Q: What does DFT-r2SCAN give for Sc-doped Σ5 (310)[001] symmetric tilt grain boundary in fcc Cu (substituting for Cu, 4.95 solute atoms per nm²)?
A: The shortest Sc-Cu distance is 2.69 Å, the Bader charge of the Sc solute is 1.62 e and the expansion normal to the boundary, relative to the clean one is 0.29 Å.